Calculated properties

Calculations on gaseous GaH2(SiMe3) (name: dihydrido(trimethylsilyl)gallium) with binary-encounter-Bethe (BEB) theory on G0W0 levels//ωB97X-D3(BJ) (remark: not checked against measurements) yield a total electron-impact ionization cross section at 70 eV of 17.6 Å², a total electron-impact ionization cross section at 100 eV of 16.8 Å², a total electron-impact ionization cross section at 200 eV of 13.1 Å², a total electron-impact ionization cross section at 500 eV of 7.70 Å² and a total electron-impact ionization cross section at 1000 eV of 4.72 Å². Calculations on interstitial Si in zinc-blende AlAs (F-43m) (charge +2) with PBEsol (partly with r2SCAN force constants) + T-matrix (remark: not checked against measurements; the defect's scattering is probably a little low; a charged defect's resonance can depend on the cell's size) yield a lowest resonant phonon-scattering frequency (sharp or broad, from the scattering phase shifts) of 1.8 THz. Calculations on a surface W atom (bonded to H and 10 W, and to B of the adsorbate; level with the adsorbate-free surface's top heavy atom; one of 2 alike) beside the adsorbed product of the step B2H6 → H* + B2H5* (B2H6 dissociates at its B-H bond) on clean W(110) (surface coverage 0.88 nm⁻²) with r2SCAN on r2SCAN+rVV10 geometries (remark: the product may have lower forms) yield a Bader charge of W (ground state) of 0.20 e, a Bader charge of W (with the core hole, counting its charge) of -0.41 e and a range of the initial-state W 4f7/2 shifts over the like atoms (highest less lowest) of 0.14 eV. With r2SCAN with semicore states, we obtain for an O atom (bonded to 2 In, 1 Ga and 1 Zn at 1.85 to 2.33 Å) in amorphous In-Ga-Zn oxide (In:Ga:Zn = 1:2:1) (defect-free, quenched sample 8) (remark: such values missed their lab check; a learned potential made the glass; the sign means little, as η is near 1) a quadrupole coupling C_Q of ¹⁷O of -2.05 MHz. With r2SCAN+rVV10, we obtain for a wurtzite Al₀.₆₇Sc₀.₃₃N(0001) capacitor with short-circuited Mo(110) electrodes (8 cation planes thick, ordered alloy with zigzag chains of the rarer cation, bcc Mo strained to fit the film, single domain, with Ti in place of the metal of the electrode's first plane at its top interface, polarized toward the top interface, planes counted from the interface that the polarization points away from) (remark: not checked against measurements; an interface reacted) a mean cation Bader charge in cation plane 7 of 2.10 e and a mean cation Bader charge in cation plane 8 of 1.38 e. With r2SCAN meta-GGA, we obtain for an In atom (bonded to 6 O; 2.61 Å from the defect) at interstitial H (charge +1; as a hydroxyl; nearest metals Ga at 2.3 Å, In at 2.6 Å, In at 2.6 Å, Ga at 2.7 Å and Ga at 2.7 Å) in amorphous In-Ga oxide (In:Ga = 1:2) (remark: such values missed their lab check, which had only other elements; a learned potential made the glass; the sign means little, as η is near 1) a quadrupole coupling C_Q of ¹¹⁵In of 207 MHz and a field-gradient asymmetry η of 1. Calculations on the bismuth–vacancy pair (E center) (V_Si–Bi_Si) in diamond cubic silicon (defect charge -1, total spin 1, approximate point group C3v) with HSE06 hybrid DFT (remark: such values missed their lab check; not corrected for spin contamination) yield a zero-field splitting D (spin-spin part only) of 557 MHz and a size of the zero-field splitting E (spin-spin part only) of 0.00 MHz. Calculations on a Ga atom (neighbours O at 1.82, 1.83 and 1.84 Å; H at 1.59 Å; nearest metal In at 2.84 Å; 1.59 Å from the defect) at an O vacancy holding one H (charge +1; as H on metal; the missing O was bonded to 2 In, 1 Ga and 1 Zn; nearest metals Ga at 1.8 Å, Zn at 2.3 Å, In at 2.6 Å, In at 2.9 Å and In at 3.1 Å) in amorphous InGaZnO_x (In/Ga/Zn molar ratio 3/1/1) with r2SCAN meta-GGA (remark: not checked against measurements; a learned potential made the glass; without the cell's charged background, about 0.2 eV higher per unit of positive charge; with the core hole its sign may differ) yield an initial-state Ga 1s binding-energy shift (relative to its element's mean in the defect-free film) of 0.02 eV and an initial-state Ga 1s binding-energy shift (relative to the same atom without the defect) of 0.28 eV. Calculations on interstitial N next to interstitial N in wurtzite AlN (P63mc) (charge +1, C1 symmetry, local vibrational mode: the 3rd highest of 3, shared by the defect's N and N) with HSE06 at r2SCAN's lattice yield a harmonic wavenumber of 1165 cm-1. With r2SCAN+rVV10, we obtain for Zn_3 on TiN(111):O, with O in all sites of the next N layer (most stable three-dimensional or standing geometry) (remark: the heaped form may be barely stable, or a saddle; an idealized termination) a shortest Zn-Zn distance within the cluster of 2.36 Å, a shortest distance to a surface O atom of 2.09 Å, a net Bader charge on the cluster of 1.06 e, a net Hirshfeld spin moment on the cluster of 0.5 μB and an adhesion energy against the free cluster frozen in this shape (positive if bound) of 1.82 eV. With PBEsol ΔSCF on r2SCAN+rVV10 geometries, we obtain for an O atom (bonded to O, and to Si of the surface; O-O 1.51 Å, O-surface Si 1.76 Å) of intact adsorbed O2 on Si₀.₅Ge₀.₅(100)-(2×1) slab whose dimer atoms each carry one Cl (surface coverage 0.82 nm⁻²) (remark: not checked against measurements; one random arrangement of the alloy; at best metastable, as a reacted form is lower; a bond of the surface opens; less sure, as electrons probably drifted into a level that the hole pulls down) a core-level O 1s binding-energy shift (relative to O bonded to 2 H in gaseous H2O) of -3.00 eV. With HSE06 hybrid DFT, we obtain for the oxygen vacancy with an added sulfur atom near the interface of monoclinic HfO₂(001) deposited on amorphous SiO₂ (0.7 Å from interface 1, on the monoclinic HfO₂ side) (remark: one site in one model) a net spin moment (charge state +3) of 1 μB, a length of the S atom's shortest bond, to O (charge state +3) of 1.535 Å, an intrinsic atomic orbital (IAO) charge of the S atom (charge state +3) of 0.56 e and a largest Hirshfeld spin of one atom, on S (charge state +3) of 0.57 μB. Calculations on an O vacancy near the interface of Al-doped HfO₂/SiO₂ on Si(001) (0.2 Å into the amorphous HfO2 from interface 3, the second interface of SiO2 with HfO2, total charge 0, reaction: the O vacancy + H2 → 2 H on its cations) with RPBE (remark: one path at one site in one model; may include a change elsewhere in the stack; not checked against measurements) yield an energy of the initial state relative to the neutral site alone and H2 in the gas of 0.37 eV, an energy of the transition state relative to the neutral site alone and H2 in the gas of 0.76 eV and an energy of the final state relative to the neutral site alone and H2 in the gas of 0.50 eV. Calculations on a near-interface Ga vacancy with added H in an amorphous HfO₂/amorphous InGa₃Zn₂O₈ stack (3.0 Å into the a-InGa₃Zn₂O₈ from interface 1) with HISS (remark: one site in one model; the defect moves or rebonds away from this site; includes a wider rearrangement of the stack; the passivant doesn't stay bonded at the defect; not checked against measurements) yield a binding energy (positive if bound) relative to a free H atom (charge +3 before and after) of 5.26 eV. With PBEsol on r2SCAN+rVV10 geometries, we obtain for a shorted capacitor of polar (Pca21) Hf0.5Zr0.5O2 (001) between RuAl(110) electrodes (8 cation planes thick, ordered alloy, CsCl-type RuAl strained to fit the film, abrupt single-domain model, polarization counted from cubic fluorite, with 1/2 O removed for each outermost cation at its top interface, polarized away from the top interface) (remark: not checked against measurements; includes any change in the interface's reconstruction) an energy change from the stoichiometric interface (relative to O2 at 0 K, uncorrected) of 3.61 eV per O removed. Calculations on a hydrogen–aluminum defect pair (Hᵢ–Al_Ge) in alpha-quartz germania (+1 charge state, S = 1/2, symmetry close to C1) with r2SCAN on HSE06 geometries (remark: HSE06, which gave the structure, may spread the hole too far) yield a net spin on all the Al atoms of -0.01 electrons, a net spin on all the Ge atoms of -0.02 electrons, a net spin on all the H atoms of 0.00 electrons and a net spin on all the O atoms of 1.03 electrons. With HSE06 hybrid DFT, we obtain for osmium on the gallium site (Os_Ga) in zinc-blende gallium(III) arsenide (#216) (spin magnetic moments of 0 and 1 μB in charge states +1 and 0, respectively) a mass-weighted displacement ΔQ between the charge states (+1/0) of 2.60 amu^½ Å and a largest displacement of an atom between the charge states (+1/0) of 0.13 Å. With r2SCAN meta-GGA, we obtain for an In atom (bonded to 6 O; 2.66 Å from the defect) at interstitial H (charge +1; as a hydroxyl; nearest metals In at 2.5 Å, In at 2.6 Å, In at 2.7 Å, Ga at 2.8 Å and Ga at 2.8 Å) in amorphous In-Ga mixed oxide with a molar In-to-Ga ratio of 1:1 (remark: not checked against measurements; a learned potential made the glass; includes a lasting rearrangement of the glass; without the cell's charged background, about 0.2 eV higher per unit of positive charge; with the core hole its sign may differ) an initial-state In 1s binding-energy shift (relative to its element's mean in the defect-free film) of 0.30 eV and an initial-state In 1s binding-energy shift (relative to the same atom without the defect) of 0.09 eV. With RPBE-D3//r2SCAN+rVV10, we obtain for WF₆ on fluorinated MgO(111) exposing 13.1 bridging F per 100 Å² (associative (non-dissociative) adsorption at 1.09 nm⁻²) (remark: not checked against measurements) an adsorption energy (negative if bound) of -0.31 eV. Calculations on the reaction Al-O-H* + Zr(NMe2)4 → Al-O-Zr(NMe2)3* + HNMe2 (next cycle's ligand exchange; following O-H* + AlMe3 → O-AlMe2* + CH4 and then O-AlMe2* + H2O → O-AlMe(OH)* + CH4 and then O-AlMe(OH)* + H2O → O-Al(OH)2* + CH4; the grafted Al is bonded to one O and one OH of the surface) on α-cristobalite SiO2(101) with 4.9 single silanols per nm² (1.63 nm² cell) with RPBE//r2SCAN+rVV10 (remark: not checked against measurements; other bonds change too; the starting surface has a lower form) yield a reaction energy (from the separated reactants to the separated products) of -0.32 eV, a reaction energy (from the separated reactants to the adsorbed products, before desorption) of -1.07 eV and a desorption energy of the gaseous product of 0.75 eV. With DFT (PBEsol), we obtain for the polar Pca2₁ phase of Hf₀.₇₅Zr₀.₂₅O₂ with 6.25 cat.% Ga and compensating vacancies on 1.56% of O sites (unstressed, one Hf₂₃Zr₇Ga₂O₆₃ SQS, uniform polarization inversion, SA-type oxygen displacement across the cation planes, Pbcm structure on the path) (remark: not checked against measurements) a switching barrier of 146.5 meV per formula unit, an energy of the reversed state relative to the start, with the dopants left in place of 5.0 meV per formula unit and a spontaneous polarization (half the charge switched along c) of 70.4 μC/cm². With r2SCAN-D4//ωB97X-D3(BJ), we obtain for the reactant complex of the gas-phase abstraction Co(tmeda)Cl2 + Cl → Co(CH3N(CH3)CH2CHN(CH3)CH3)Cl2 + HCl (triplet; tmeda: tetramethylethylenediamine) (remark: not checked against measurements) an enthalpy at 298 K relative to the separated reactants of -163.7 kJ/mol. With harmonic transition-state theory on RPBE//rev-vdW-DF2, we obtain for the reaction Mo(PF3)6* → Mo(PF3)5* + PF3* on Mo(110) precovered with 4.6 H per nm² (1.75 nm² cell) (remark: a ligand is bound by another atom than usual; only an estimate, as no saddle converged; may be too fast, as any rise to the separated fragments isn't counted; the reactant is unbound in this method, so this means little) a log10 of the forward rate constant in s⁻¹ (200 °C) of 6.2, a log10 of the forward rate constant in s⁻¹ (300 °C) of 7.1 and a log10 of the forward rate constant in s⁻¹ (400 °C) of 7.8. Calculations on O-site N with added H close to the a-Al₂O₃/a-In₃GaZn₂O₈ interface (0.1 Å into the a-In₃GaZn₂O₈ from interface 1) with HISS (remark: one site in one model; includes a wider rearrangement of the stack; its depth differs with its charge; not checked against measurements) yield a binding energy (positive if bound) relative to a free H atom (charge +2 before and after) of 3.39 eV. With r2SCAN+rVV10, we obtain for the reaction Ge-Se + NH3 → Ge-NH2 + H-Se of one molecule with one Ge-Se bond in amorphous GeSe (at one 2.4 Å bond picked as typical, with the attacked Ge bonded to 4 Se, and the leaving Se to 2 Ge at an angle of 98° to the bond, in the product) (remark: a learned potential made the glass) a Bader charge of the attacked Ge of 1.25 e, a Bader charge of the leaving Se of -0.22 e, a Bader charge of the molecule's N of -1.33 e and a Bader charge of the transferred H of -0.06 e. With r2SCAN meta-GGA, we obtain for an yttrium–lanthanum defect pair (Y_Zr–La_Zr) in baddeleyite (zirconium dioxide) (charge state 0) (remark: such values missed their lab check) an initial-state O 1s binding-energy shift from the perfect crystal (one atom 3.2 Å from the defect's centre, the higher in value of 2 sorts there) of -0.11 eV, an initial-state O 1s binding-energy shift from the perfect crystal (one atom 3.4 Å from the defect's centre) of 0.04 eV, an initial-state O 1s binding-energy shift from the perfect crystal (one atom 3.6 Å from the defect's centre) of -0.09 eV, an initial-state O 1s binding-energy shift from the perfect crystal (one atom 4.0 Å from the defect's centre, the lower in value of 2 sorts there) of -0.22 eV, an initial-state O 1s binding-energy shift from the perfect crystal (one atom 4.0 Å from the defect's centre, the higher in value of 2 sorts there) of 0.10 eV and an initial-state O 1s binding-energy shift from the perfect crystal (one atom 4.4 Å from the defect's centre) of -0.25 eV. With harmonic transition-state theory on r2SCAN+rVV10//rev-vdW-DF2, we obtain for the splitting of adsorbed SiBr₂Cl into adsorbed SiBr₂ and one chlorine adatom on the silicon-terminated (210) face of HfSi (axis lengths b < c < a) (remark: the same calculation in rev-vdW-DF2 missed its lab check on barriers) a log10 of the forward rate constant in s⁻¹ (200 °C) of 10.4, a log10 of the forward rate constant in s⁻¹ (300 °C) of 10.8, a log10 of the forward rate constant in s⁻¹ (400 °C) of 11.1 and a log10 of the backward rate constant in s⁻¹ (300 °C, per site at unit coverages) of 7.4. Calculations on 4L GaSe (AbbA BccB CbbC AccA stacking) (stacking written from the bottom layer up, anion sites capitalized) with DFT-LDA (remark: not checked against measurements) yield a lattice constant (fixed at the lone layer's) of 3.706 Å, an electrostatic potential step (vacuum above minus below) of 0.0 mV and an out-of-plane 2D polarization (positive upward) of 0.000 pC/m. With HSE06 ΔSCF on r2SCAN+rVV10 geometries, we obtain for a C atom (bonded to 3 H, and to Al of the surface) of intact adsorbed InMe3 on bare a-Al₂O₃ surface (surface coverage 0.90 nm⁻²) (remark: not checked against measurements; one small patch, and a learned potential made the glass; partly dissociated, with a bond stretched by over 18%; at best metastable, as a reacted form is lower) a core-level C 1s binding-energy shift (relative to C bonded to 3 H and In in gaseous InMe3) of -0.05 eV. Calculations on the gas-phase reaction WF6 + Si(NH2)(OSiH3)3 → W(NH2)F5 + SiF(OSiH3)3 (second reactant: a molecular model of an amino group on oxide; surface modeled: silicon oxynitride) with PBE0-D3(BJ)//ωB97X-D3(BJ) (remark: not checked against measurements) yield a reaction enthalpy at 298 K of -36.2 kJ/mol. Calculations on a surface O atom (bonded to 4 Zn; 0.2 Å below the adsorbate-free surface's top heavy atom) beside reacted SiH2I2 (split into H2ISi (on O and Zn) and I (on Zn)) on bare w-ZnO(101̄0) (surface coverage 0.75 nm⁻²) with r2SCAN ΔSCF on r2SCAN+rVV10 geometries (remark: its lab check passed, but had no case like this; other products may be lower) yield a core-level O 1s binding energy (from the vacuum level of the adsorbate-free surface, calibrated to one measured line) of 534.95 eV, a core-level O 1s binding-energy shift (relative to the substrate's own line) of -0.52 eV, an initial-state part of the O 1s shift (relative to the substrate's own line) of -0.58 eV and a final-state (screening) part of the O 1s shift (relative to the substrate's own line) of 0.06 eV. With harmonic transition-state theory on optB88-vdW//rev-vdW-DF2, we obtain for the elementary step SiH₂Cl₂* → SiHCl₂* + H* on the Si-terminated (110) surface of Mo₃Si at a preadsorbed Si coverage of 8.9 nm⁻² (simulation cell of 1.35 nm² in the surface plane) (remark: the same calculation in rev-vdW-DF2 missed its lab check on clean surfaces' barriers) a log10 of the forward rate constant in s⁻¹ (200 °C) of 7.6, a log10 of the forward rate constant in s⁻¹ (300 °C) of 8.2, a log10 of the forward rate constant in s⁻¹ (400 °C) of 8.7, a log10 of the backward rate constant in s⁻¹ (300 °C, per site at unit coverages) of 2.2 and a log10 of the reaction probability per collision from the gas (300 °C) of -2.9.